Calculated properties

formula & space group & system & method & remark & result \\
\hline
β-NiAl & - & Sc$_{Ni}$ & PBEsol & not checked against measurements & relaxation volume 13.6 Å³; biaxial strain coefficient of the formation energy, (001) plane, tensile strain positive -102 meV/%; strain derivative of the defect formation energy under uniaxial tension along [100] -31 meV/% \\
alpha-Al2O3 & R-3c & Zn on Al's site, in its lowest form at each charge & r²SCAN & not checked against measurements & relaxation volume ΔV$_{rel}$ of the 0 charge state 4.2 Å³ \\
HfO2 & Pca21 & interstitial Zr, in the lowest form on its migration path & HSE06 & depends on the cell's size; a rival form or path lies close; not checked against measurements & V$_{rel}$ (q = +4, E$_F$ = VBM) 31.3 Å³; trace of the relaxation volume tensor for q = +4, E$_F$ at the CBM 36.9 Å³ \\
CuAl$_2$ & I4/mcm, tetragonal & F$_{i}$, F at its preferred site, with 2 Al in its coordination shell & r²SCAN & rough, from a coarse k-mesh & relaxation volume 11.6 Å³ \\
W & Im$\bar{3}$m, cubic & substitutional vanadium impurity & r²SCAN & - & relaxation volume in a 216-site supercell -2.7 Å³; nearest defect atom–W distance 2.73 Å; Bader charge of the V defect atom 0.87 e \\
4H-SiC & P6$_3$mc, hexagonal & Va$_{Si}$, ground-state configuration in each charge state & r²SCAN & the spin is unsure; not checked against measurements & relaxation volume ΔV$_{rel}$ of the 0 charge state 3.3 Å³; biaxial strain coefficient of the formation energy, (001) plane, tensile strain positive, charge state q = 0 -85 meV/%; strain sensitivity of the defect formation energy under [100] uniaxial tensile stress, signed minimum over orientations (q = 0) -51 meV/%; strain sensitivity of the defect formation energy under [100] uniaxial tensile stress, signed maximum over orientations (q = 0) -26 meV/% \\
RhAl & Pm-3m & Cu on Rh's site & r²SCAN & - & relaxation volume in a 216-site supercell -0.1 Å³; nearest defect atom–Al distance 2.57 Å; Bader charge of the Cu defect atom -0.89 e \\
rutile SnO2 & P42/mnm & Mn on Sn's site, in its lowest form at each charge & DD-r²SCAN & not checked against measurements & V$_{rel}$ (q = +1, E$_F$ = VBM) -7.0 Å³; trace of the relaxation volume tensor for q = +1, E$_F$ at the CBM 1.6 Å³ \\
β-Ga$_2$O$_3$ & - & Ge$_{Ga}$–O$_{i}$ complex, ground-state configuration in each charge state & DD-r²SCAN & not checked against measurements & V$_{rel}$ (q = -1, E$_F$ = VBM) 10.3 Å³; trace of the relaxation volume tensor for q = -1, E$_F$ at the CBM 3.1 Å³; formation energy shift per percent of tensile biaxial (001) strain, q = -1, at E$_F$ = E$_V$ -183 meV/%; dE_f/dε (uniaxial stress ∥ [100], tensile ε > 0, q = -1, E$_F$ = E$_{VBM}$) -3 meV/% \\
Si & - & C$_{Si}$–C$_{i}$ complex, ground-state configuration in each charge state & r²SCAN & - & V$_{rel}$ (q = -1, E$_F$ = VBM) -9.1 Å³; trace of the relaxation volume tensor for q = -1, E$_F$ at the CBM -6.2 Å³; biaxial strain coefficient of the defect formation energy ((001) plane, tensile positive), lowest value over all orientations, charge state -1, Fermi energy at the valence-band edge -35 meV/%; (dE_f/dε_∥)_max over orientations, (001) biaxial strain, tension positive, q = -1, E$_F$ = E$_{VBM}$ 278 meV/%; lowest slope of formation energy vs. tensile strain among defect orientations, uniaxial stress along [110], charge -1, Fermi level at the valence band maximum -16 meV/%; max ∂E$_{form}$/∂ε for [110] uniaxial stress, tension positive, maximum taken over orientations, charge state q = -1, ε$_F$ = VBM 131 meV/% \\
Al$_3$V & I4/mmm, tetragonal & Va$_{V}$, Al3Ti-type structure & r²SCAN & - & relaxation volume in a 256-site supercell 0.5 Å³; shortest vacancy–Al distance 2.57 Å \\
sinoite (Si$_2$N$_2$O) & - & Cu$_{Si}$, ground-state configuration in each charge state & r²SCAN & not checked against measurements & V$_{rel}$ (q = -1, E$_F$ = VBM) 8.5 Å³; trace of the relaxation volume tensor for q = -1, E$_F$ at the CBM -2.1 Å³ \\